Calculated properties

We ran transition-state theory on optB88-vdW//r²SCAN+rVV10 on bis(ethylcyclopentadienyl)ruthenium adsorbed on a full inhibitor layer of methanesulfonic acid (bound by MeSO3H + OH* → CH3SO3* + H2O; 0.7 per nm²) on methylated amorphous SiO2 (a model of SiOCH), with 2.8 Si-CH3 and 1.4 OH per nm² (1.45 nm² cell, gas at 10 Pa) (remark: not checked against measurements; one patch of a glass that a learned potential made; the slab may have a lower form; with estimated vibrations) and found that its log₁₀ of the equilibrium fractional surface coverage of the undissociated molecule at 250 °C, reactions excluded is -6.8.